Simulation summary

Calculations on the splitting of surface-bound PtF into adsorbed platinum and fluorine atoms on Pt(111) with rev-vdW-DF2 yield a Pt-F bond length in the transition state (breaking bond) of 4.72 Å, an imaginary frequency of the transition state (magnitude, rigid slab) of 32 cm⁻¹, a transition-state net Bader charge of the adsorbate of -0.59 e and a ZPE correction to Ea,fwd of -0.02 eV.